compound, symmetry, case, theory, result
C4Cl4S3, P-1, "+1.5% biaxial strain in the (001) plane, other dimensions held", DFT-LDA, calculated band gap E_g 1.72 eV
Fr₄Mg₂Se₃S, Cm, -, r2SCAN meta-GGA, lattice parameter a 16.30 Å; b-axis length 6.772 Å; cell length c 7.727 Å; ρ_calc 5.258 g/cm3; average nearest-neighbor distance 3.004 Å; interaxial angle β in the conventional cell 116.4 °
Sr₂SnS₃, C2/m, -, HSE06 hybrid DFT, ΔE_f -1.62 eV per atom
W₂N, P3̄1m, on the lattice of Cr2N, r2SCAN meta-GGA, calculated band gap E_g 0.00 eV